Computed values

PBE run on La3Ni13B2 in P6/mmm, no. 191 finished: cell parameter a = 5.056 angstrom, lattice constant c = 10.96 angstrom [lab value: a = 5.094 Å (298 K)]
PBEsol run on AuCu2 in I4/mmm, no. 139 finished: cell parameter a = 3.058 angstrom, lattice constant c = 8.522 angstrom, ρ = 13.50 g/cm^3, average nearest-neighbor distance ⟨dNN⟩ = 2.539 angstrom